First-principles data

1. TaRu5Al4 (P4/mmm): PET-MAD-S 1.6 (machine-learned potential) formation energy per atom -0.72 eV per atom